When a Hf atom occupying a Lu lattice site in fergusonite lutetium tantalate [C2/c, no. 15] (1 in 4) is calculated with HSE06 (remark: doubtful), the substitution energy is 2.0 eV.

When Ag substituting for Sn in Ba2CaSnSe4 [P2/m] (1 in 4) is calculated with r2SCAN+D3(BJ) (remark: doubtful: it includes the strain energy of another functional's geometry), the substitution energy is 1.4 eV.